First-principles data

Q: What does r²SCAN+rVV10 give for a 4-atom Bi cluster on bare rutile TiO2(110) (lowest heaped or upright form) (remark: depends on the slab's thickness)?
A: The shortest intracluster Bi–Bi distance is 2.95 angstrom, the nearest-neighbour distance to surface O is 3.06 angstrom, the net Bader charge of the cluster is 0.27 e, the total Hirshfeld spin moment of the cluster is 0.0 μB and the cluster/support interaction energy with the isolated cluster kept at its adsorbed geometry (positive for attraction) is 1.04 eV.

Q: What does r²SCAN+rVV10 give for Bi_5 cluster on the clean GaAs(110) surface (lowest flat-lying form) (remark: the flat form isn't level)?
A: The shortest intracluster Bi–Bi distance is 2.98 angstrom, the nearest-neighbour distance to surface Ga is 2.71 angstrom, the net Bader charge of the cluster is 0.44 e, the total Hirshfeld spin moment of the cluster is 0.6 μB and the cluster/support interaction energy with the isolated cluster kept at its adsorbed geometry (positive for attraction) is 5.98 eV.